DFT results

antimonselite (diantimony triselenide), B substituting for Sb (B_Sb), Wyckoff position 4c, coordinated by 6 Se at an average distance of 2.95 Å
functional: r²SCAN+rVV10 with HSE06 band edges
remark: a further charge may be stable; a charge may not be stable
highest stable charge: 0.00 e

baddeleyite (zirconium(IV) oxide), Ta substituting for Zr (Ta_Zr)
functional: DD-RSH-CAM
remark: a lower state may be missing; a further charge may be stable; this method missed its lab check
highest stable charge: 1 e
lowest stable charge: -1 e

α-aluminum(III) oxide in #167, Ca substituting for Al (Ca_Al)
functional: HSE06
remark: a lower state may be missing; the carriers may be the host's own; a charge may not be stable; a further charge may be stable; not checked against measurements
highest stable charge: 1 e

wurtzite zinc monoxide, Bi substituting for Zn (Bi_Zn)
functional: HSE06
remark: a further charge may be stable
highest stable charge: 1 e
lowest stable charge: 0.00 e

tetragonal barium metatitanate, Na in an interstitial position (Na_i)
functional: HSE06
remark: the perfect host is probably unstable at 0 K; a lower state may be missing; this method missed its lab check
highest stable charge: 1 e
lowest stable charge: 0.00 e

nitrogen atom replacing tungsten in a free-standing WSi2N4 monolayer
functional: dielectric-dependent range-separated hybrid r²SCAN
highest stable charge: 1 e
lowest stable charge: -2 e

2H-tungsten(IV) selenide, Cd substituting for W (Cd_W)
functional: r²SCAN+rVV10 with HSE06 band edges
highest stable charge: 1 e
lowest stable charge: -2 e

β-moly disilicide, Li in an interstitial position (Li_i)
functional: r²SCAN with HSE06 band edges
remark: a lower state may be missing; this method missed its lab check
highest stable charge: 1 e
lowest stable charge: 0.00 e

wurtzite GaN in P63mc, S on N's site
functional: r²SCAN with HSE06 band edges
remark: a further charge may be stable; this method missed its lab check
highest stable charge: 1 e
lowest stable charge: 0.00 e

wurtzite aluminium nitride, Li in an interstitial position (Li_i)
functional: HSE06
remark: a lower state may be missing; a further charge may be stable; this method missed its lab check
highest stable charge: 1 e
lowest stable charge: 0.00 e

cubic strontium titanium trioxide, Mo in an interstitial position (Mo_i)
functional: r²SCAN with HSE06 band edges
remark: a lower state may be missing; a further charge may be stable
highest stable charge: 6 e
lowest stable charge: 0.00 e

cristobalite-like germanium(IV) selenide in #122, C substituting for Se (C_Se)
functional: DD-RSH-CAM
remark: a further charge may be stable
highest stable charge: 0.00 e
lowest stable charge: -2 e